Computed values

Compound & System & Functional & Remark & Surface stress σ$_s$ parallel to the 5.04 Å side of the cell (+ tensile, − compressive) [N/m] & Surface stress σ$_s$ perpendicular to the 5.04 Å cell vector (negative if compressive) [N/m] & abs. shear surface stress (along the 5.04 Å cell axis) [N/m] \\
\hline
freestanding (100)-oriented antipolar Pbca HfO$_2$ thin film with a thickness of 6 cation layers & indexing cell 10.0 Å × 5.2 Å × 5.0 Å, HCl uptake of 2 per 26 Å² per side & r2SCAN+rVV10 & not checked against measurements & -2.15 & -2.80 & 0.01 \\
a free-standing (001) film of 3 cation layers cut from polar orthorhombic (Pca21) Hf0.5Zr0.5O2 & polar axis c, Hf and Zr in alternate planes, with 1 × (F⁻ added on the positive face and O replaced by F on the negative face) per 26 Å² cell & r2SCAN+rVV10 & not checked against measurements & 1.56 & -0.63 & 1.21 \\